Simulation summary

Within DFT-PBEsol, Sr4WSnO8 in P4/mmm is found to have a ΔEf of -2.53 eV atom⁻¹. Within DFT-PBEsol, GdInS2 in R-3m is found to have a maximum atom-resolved spin moment of 6.772 Bohr magnetons. Within DFT-r2SCAN, RbNaRuF6 in P312 (remark: without LO-TO splitting) is found to have a highest Γ-point phonon frequency of 592 cm^-1. Ti2NbHfSi4 in Pmmm was studied in DFT-PBEsol, where its ΔEf equals -0.53 eV atom⁻¹. AuGaS2 in I-42d was studied in DFT (LDA), where its wavenumber of the lowest-lying optical phonon at the Brillouin zone centre (negative if imaginary) equals -29.89 cm^-1. YZnGa2 in P4/nmm was studied in PET-OMAD-S (machine-learned potential), where its C11 equals 107.6 GPa, its C12 equals 57.87 GPa, its C13 equals 56.69 GPa, its C33 equals 57.17 GPa and its C44 equals -50.74 GPa. Ge4Si3C in R3m was studied in v2-sregTM, where its D(E) averaged from about 0.2 eV below to about 0.2 eV above EF equals 0.055 states/eV per atom. Within DFT-HSE06, Ga4NAsSb2 in P3m1 is found to have a D(E) averaged from about 0.2 eV below to about 0.2 eV above EF of 0.128 states/eV per atom. AuSn2Sb3 in Cm (ordered Imm2 structure) was studied in DFT-PBEsol, where its average volume per atom equals 33.4 Å³ per atom. Ba5YC6 in C2/m (-0.75% uniaxial strain along [010]) was studied in DFT-PBEsol, where its average volume per atom equals 22.3 Å³ per atom. Ga2B2N3As in R3m was studied in PET-MAD-S 1.6 (machine-learned potential) (remark: doubtful: it includes the strain energy of another functional's geometry), where its ΔEf equals -0.46 eV atom⁻¹. Sr2MnO3 in C2/c was studied in DFT-r2SCAN (remark: not the ground state), where its ΔEf equals -2.63 eV atom⁻¹.